First-principles data

When a 2D slab of PtSe2 (isotropic in-plane strain of +1.2%) is calculated with r2SCAN, the strain energy is 3.412 meV per atom and the mean in-plane 2D stress (positive = tensile) is 1.205 N/m.